DFT results

argyrodite Li$_6$PO$_5$Br, +0.5% biaxial strain in the (001) plane; SevenNet-0 (machine-learned potential); E$_{strain}$: 0.180 meV atom⁻¹; mean in-plane stress σ$_∥$ (positive = tensile): 0.502 GPa